Sc2Y2GaAs5 (R-3m) / HSE06 hybrid DFT (remark: doubtful: it includes the strain energy of another functional's geometry) / formation energy from the elements: -1.27 eV/atom
monoclinic CuCo5 (No. 12) / SevenNet-l3i5 (machine-learned potential) / formation energy from the elements: 0.06 eV/atom
monoclinic Ta2Mo3 (No. 12) / GGA-PBEsol / formation energy from the elements: -0.10 eV/atom
monoclinic SrIn2O4 (No. 12) / DFT-LDA (remark: doubtful: it includes the strain energy of another functional's geometry) / formation energy from the elements: -2.18 eV/atom
orthorhombic TiMo2TaSi4 (No. 25) / RPA@r2SCAN (remark: doubtful: it includes the strain energy of another functional's geometry) / formation energy from the elements: -0.26 eV/atom
orthorhombic Ti3InO (No. 63) / GGA-PBEsol / formation energy from the elements: -1.26 eV/atom
InCuSc2O4 (P-6m2) / LAK (remark: doubtful: it includes the strain energy of another functional's geometry) / formation energy from the elements: -2.74 eV/atom
CdSc2Zr (P4/mmm) / BEEF-vdW / formation energy from the elements: -0.15 eV/atom
tetragonal TiNbSb (No. 129) / vdW-DF-cx / formation energy from the elements: -0.30 eV/atom
orthorhombic Sr3VN3 (No. 63) / GGA-PBEsol / formation energy from the elements: -1.01 eV/atom
tetragonal Ti5C4 (No. 87) / GGA-PBEsol / formation energy from the elements: -0.88 eV/atom
tetragonal ordered PbGe0.5Si0.5P2 (No. 82) / SCAN+rVV10 / formation energy from the elements: 0.05 eV/atom
tetragonal CaSc2Pt3 (No. 123) / vdW-DF2 (remark: doubtful: it includes the strain energy of another functional's geometry) / formation energy from the elements: -1.29 eV/atom
tetragonal AgScTe2 (No. 122) / r2SCAN meta-GGA / formation energy from the elements: -0.80 eV/atom
tetragonal Co3Ga (No. 139) / GGA-PBEsol / formation energy from the elements: -0.10 eV/atom
tetragonal YZn2Sn2 (No. 129) / r2SCAN meta-GGA / formation energy from the elements: -0.20 eV/atom
monoclinic Na6H2ClF3 (No. 8) / SevenNet-0 (machine-learned potential) / formation energy from the elements: -1.67 eV/atom
monoclinic Ga2AlP3 (No. 8), Cm order with 44% unlike pairs / PBEsol+D3(BJ) / formation energy from the elements: -0.39 eV/atom
hexagonal Sn2S (No. 194) / r2SCAN+SOC / formation energy from the elements: -0.04 eV/atom
rhombohedral Zr5B4 (No. 166) / rev-vdW-DF2 (remark: doubtful: it includes the strain energy of another functional's geometry) / formation energy from the elements: -0.41 eV/atom
hexagonal CaAgAs (No. 187) / GGA-PBEsol / formation energy from the elements: -0.74 eV/atom
tetragonal Ca3AlO4F (No. 140) / r2SCAN meta-GGA / formation energy from the elements: -3.44 eV/atom
monoclinic Au4In3Sn3 (No. 13) / DFT-LDA (remark: doubtful: it includes the strain energy of another functional's geometry) / formation energy from the elements: -0.06 eV/atom
triclinic C18H12Cl4 (No. 2) / r2SCAN+rVV10 / formation energy from the elements: -0.06 eV/atom